Calculated properties

With r²SCAN, we obtain for LiIn2RuO6 (R3) a density ρ of 6.20 g/cm³, an energy relative to competing phases of 77 meV per atom and an atomisation energy per atom of 4.56 eV per atom.